PBEsol run on SnTi3Sc2Na2O12 (No. 146) finished: ΔE_mix vs. R3 NaScTi2O6 and R3 NaScSn2O6 = 18.24 meV atom⁻¹